Computed values

compound  symmetry  theory  calculated bandgap energy [eV]
trigonal Al3PAs2  P3m1  HSE03  1.92